barium gold zinc germanide Ba$_2$AuZn$_4$Ge$_3$ (P$\bar{4}$m2) by r²SCAN → B/G 3.06
calcium niobium oxide Ca$_2$NbO$_4$ (Pbam) by r²SCAN → B/G 2.04, longitudinal elastic wave velocity (v$_l$) 7.30 km s⁻¹, sound velocity v$_T$ (shear mode) 3.97 km s⁻¹, Debye sound velocity v$_D$ 4.43 km s⁻¹, T$_{Debye}$ 566 K, theoretical minimum κ$_L$ 1.6 W m⁻¹ K⁻¹
Y$_2$Pd$_3$AuSn$_4$ intermetallic (P$\bar{4}$m2) by r²SCAN → B/G 6.06
magnesium cobalt manganese oxide MgCoMn$_3$O$_8$ (Cm) by r2SCAN+U → B/G 2.22, longitudinal elastic wave velocity (v$_l$) 7.00 km s⁻¹, sound velocity v$_T$ (shear mode) 3.72 km s⁻¹, Debye sound velocity v$_D$ 4.15 km s⁻¹, T$_{Debye}$ 559 K, theoretical minimum κ$_L$ 1.6 W m⁻¹ K⁻¹
NbV5Mo2 (I4/mmm) by r²SCAN → B/G 3.12
cesium molybdenum selenide CsMo$_6$Se$_7$ (R$\bar{3}$) by r²SCAN → B/G 3.43, sound velocity v$_T$ (shear mode) 1.28 km s⁻¹, Debye sound velocity v$_D$ 1.44 km s⁻¹, T$_{Debye}$ 148 K
Fe$_6$Co intermetallic (R$\bar{3}$) by r²SCAN → B/G 3.02
calcium palladium gallium germanide Ca$_2$Pd$_3$GaGe$_4$ (P$\bar{4}$m2) by r²SCAN → B/G 5.35, sound velocity v$_T$ (shear mode) 1.60 km s⁻¹, Debye sound velocity v$_D$ 1.82 km s⁻¹, T$_{Debye}$ 203 K